Calculated properties

Task: estimate the r2SCAN result for TbIrSi in Pnma.
Answer: Tb 5d partial density of states at the Fermi level per eV per Tb atom 0.41, Ir 5d partial density of states at the Fermi level per eV per Ir atom 0.32 and Si 3p partial density of states at the Fermi level per eV per Si atom 0.23

Q: What does r²SCAN+rVV10 give for C16H15CdClN2O2S in P-1, #2?
A: The principal EFG component V_zz at the Cl site is -6.37 ×10²¹ V/m², the EFG asymmetry parameter η at the Cl site is 0.81, the Cl quadrupolar coupling constant C_Q (absolute value) is 12.6 MHz and the Cl NQR frequency ν_NQR (highest line) is 6.94 MHz.

Task: estimate the r2SCAN result for Ba2Pd in I41/amd, #141.
Answer: intraband plasma frequency 2.06 eV, square root of the mean-square Fermi velocity 3.51 ×10⁵ m/s, bulk resistivity × electron mean free path 43.8 ×10⁻¹⁶ Ω m², plasma frequency along the direction where it is lowest 1.97 eV, ω_p,max 2.23 eV and resistivity scaling figure of merit ρλ for the best axis 34.9 ×10⁻¹⁶ Ω m²

Task: estimate the r2SCAN result for La2MnScS6 in P21/c.
Answer: largest local spin moment inside an integration sphere 3.65 Bohr magnetons and energy difference E_non-AM − E_AM between the most stable non-altermagnetic and altermagnetic orders -2.6 meV per magnetic atom